compound  space group  system  method  remark  result
TaMoRu3Pt3  P-6m2  -  SCAN+rVV10  -  DOS near E_F (about ±0.4 eV) 0.552 states/eV per atom
Fe₇Al₄Ge₆  Im3̄m  Co atom occupying a Fe lattice site (6-fold site), 1 in every 14 substituted  PBEsol  -  DOS near E_F (about ±0.4 eV) 0.601 states/eV per atom; spin polarization near E_F -63.85 %; net μ_spin per cell 16.16 μB; maximum site-projected spin moment 1.521 μB
Sc₃InO₂  Pmmn  neutral In-on-Sc antisite (12-fold site), calculated in a cell of 24 atoms  HSE06  -  DOS near E_F (about ±0.4 eV) 0.199 states/eV per atom
Nb3Ni2  I4/mmm  neutral Ni-on-Nb antisite (14-fold site), 25-atom cell  HSE12s  -  DOS near E_F (about ±0.4 eV) 0.731 states/eV per atom
Mn₂ZnC  P6₃/mmc  neutral Mn-on-Zn antisite, calculated in a cell of 32 atoms  HSE06  -  DOS near E_F (about ±0.4 eV) 0.288 states/eV per atom; spin polarization near E_F -11.55 %; net μ_spin per cell 48.19 μB
Ca2MgPt7P3  I-4m2  neutral Mg interstitial, 26-atom cell  LDA  -  DOS near E_F (about ±0.4 eV) 0.316 states/eV per atom
Ta₂Pd₉Te  P4/mmm  -  r2SCAN  -  DOS near E_F (about ±0.4 eV) 0.415 states/eV per atom
La₂Rh₄Ga₃Al  P4̄m2  -  AM05  -  DOS near E_F (about ±0.4 eV) 0.560 states/eV per atom
Ca2Pd4PAs3  P-4m2  neutral Ca interstitial, 40-atom cell  r2SCAN  -  DOS near E_F (about ±0.4 eV) 0.358 states/eV per atom
Ti₅Ge₃O  P6₃/mcm  neutral Ge vacancy, calculated in a cell of 36 atoms  LDA  doubtful: the average over energy may be far from the value at the Fermi level itself, and can even change the other way  DOS near E_F (about ±0.4 eV) 0.676 states/eV per atom
Ca₃Hf₂TaN₆  C2/m  Zr atom occupying a Hf lattice site, 1 in every 6 substituted  PBEsol  doubtful: it relaxed to a cell whose proportions differ from the given one's by over 8%  DOS near E_F (about ±0.4 eV) 0.155 states/eV per atom
In2TeSe  R-3m  -  r2SCAN+D3(BJ)  -  DOS near E_F (about ±0.4 eV) 0.462 states/eV per atom
CuGe₃As₄  Pmn2₁  -  HSE06  -  DOS near E_F (about ±0.4 eV) 0.161 states/eV per atom
Au₂Cu₄Sn₅Bi  P3m1  neutral Cu vacancy (next to 3 Bi, 2 Cu and 3 Sn), calculated in a cell of 36 atoms  PBEsol  -  DOS near E_F (about ±0.4 eV) 0.359 states/eV per atom
SrNiSn₂Ge  I4mm  neutral Ge vacancy, calculated in a cell of 25 atoms  BEEF-vdW  -  DOS near E_F (about ±0.4 eV) 0.394 states/eV per atom
Al₅BN₃As₃  P3m1  O atom occupying a N lattice site (site 1 of 3), 1 in every 12 substituted  PBEsol  -  DOS near E_F (about ±0.4 eV) 0.155 states/eV per atom
TaW₂MoSe₈  P6̄m2  neutral W vacancy, calculated in a cell of 36 atoms  r2SCAN+rVV10  -  DOS near E_F (about ±0.4 eV) 0.409 states/eV per atom
TiCo2Al5  I4/mmm  Ru substituting for Co, 1 in 8  PBEsol  -  DOS near E_F (about ±0.4 eV) 0.514 states/eV per atom
CaTi₂O₄  Cmcm  Zn atom occupying a Ti lattice site, 1 in every 12 substituted  PBEsol  -  DOS near E_F (about ±0.4 eV) 0.393 states/eV per atom
Ta2MoO6  C2/m  -  PBEsol  -  DOS near E_F (about ±0.4 eV) 0.446 states/eV per atom; spin polarization near E_F -16.42 %; maximum site-projected spin moment 1.540 μB
Re₃P₄  P1̄  Fe atom occupying a Re lattice site (11-fold site), 1 in every 15 substituted  PBEsol  -  DOS near E_F (about ±0.4 eV) 0.420 states/eV per atom
TaFeB₄  P6/mmm  neutral B vacancy, calculated in a cell of 24 atoms  HSE06  -  DOS near E_F (about ±0.4 eV) 0.230 states/eV per atom
Hf5VC2N4  P3m1  neutral N-on-C antisite (next to 3 Hf and 3 V), 48-atom cell  r2SCAN  doubtful: the cells may differ in a second way, such as a distortion that only some of them made, so their differences needn't come from the stated change  DOS near E_F (about ±0.4 eV) 0.273 states/eV per atom
ZrTi3Te8  R-3m  -  LDA (VWN)  -  DOS near E_F (about ±0.4 eV) 0.531 states/eV per atom